Calculated properties

| Crystal | Symmetry | Functional | Contrast for dense lines and spaces on the mask [%] | two-pitch best-focus delta of the mask [nm] |
|---|---|---|---|---|
| Zr4C3O | Cmmm | Meep, on r2SCAN | 98.3 | 5.9 |